First-principles data

clean AlN(11-20), reaction Be (adatom) + Al (top layer) → Be (top layer) + Al (adatom) (incorporation of an adatom), 1.07 nm² cell | ωB97M-V//r2SCAN+rVV10 (remark: not checked against measurements) | reaction energy for incorporation (negative = exothermic) -0.56 eV